compound, symmetry, system, functional, remark, mean electron mass [m_e], experiment
AlGa2N3, Fmm2, -, optB88-vdW, -, 0.21, -
Cs2PbSnCl6, P4/mmm, -, PBE, -, 0.25, -
ordered Ge0.5Si0.5O2, P2_1, "+3% (001) biaxial strain, out-of-plane dimension fixed", LDA, -, 0.55, -
Mg3ZnS2Se2, P3m1, -, mBJ, -, 0.32, -
SnPtS4, P2/m, -, PBE+D3(BJ), -, 0.47, -
SrZn4S5, R-3m, -, PBEsol, -, 0.23, -
Sr2ZnTeO6, C2/m, -, PBE, -, 0.38, -
Zn4Te3Se, P-43m, -, optB88-vdW, -, 0.08, -
YScInN3, P3m1, -, PBEsol, -, 0.46, -
ordered Si0.25Ge0.75O2, C2, -, GLLB-SC, -, 0.56, -
Hf2SnSiO8, I-4m2, -, TASK, -, 0.75, -
LaY5Al2O12, Cm, -, LDA, -, 0.49, -
GeTe, P63/mmc, -, r²SCAN, doubtful: the gap is so narrow that the bands may be inverted, 0.05, -
Cs3Na2Cl5, P4/mmm, -, PBE, -, 0.44, -
TiO2, P3_221, +1.6% axial strain along [1-100] at fixed cross-section, r²SCAN, -, 1.20, "unstrained TiO2 (anatase, I41/amd): electron mass = 1 m_e (approximate)"
ScGaO3, R32, -, PBE, -, 0.42, -
Cu2GaVSe4, I-4, -, PBE, -, 1.42, -
ZnSnO2, P4mm, -, r2SCAN+rVV10, -, 0.50, -
MgLaLuO4, I4mm, -, PBEsol, -, 0.54, -
NaLaZr2O6, Pmma, "67% unlike-species pairs, Pmma ordering", PBE, doubtful, 0.77, -
Na3HF2, C2/m, -1.6% axial strain in the [100] direction, PBE, -, 1.02, -
rutile GeO2, P4_2/mnm, +2% axial strain in the [001] direction, LDA, -, 0.22, -
Ba3HfTi2O9, P4/mmm, +1% axial strain in the [001] direction, PBE, -, 0.67, -
BaMgTe2O7, Ama2, -, PBE, -, 1.15, -
MgCd2SnO4, Amm2, -1% axial strain in the [010] direction, LAK, -, 0.37, -
MgTiO3, Cm, -, r²SCAN, doubtful, 3.38, -
Pb2BiNbO6, Amm2, -, PBE, doubtful, 0.64, -
W3MoS4Se4, P3m1, -2% biaxial strain in the (0001) plane, GFN1-xTB (tight binding), -, 0.96, -
Ca3MnO4, P4/mmm, -, PBEsol, not the ground state, 0.86, -
BaAl2B2O7, R32, -1.5% biaxial strain parallel to (0001), revPBE+D3, -, 0.56, -
ordered Sc0.5In0.5N, R-3m, -, r²SCAN, -, 0.47, -
GeC, P6_3/mmc, -, GLLB-SC, -, 0.21, -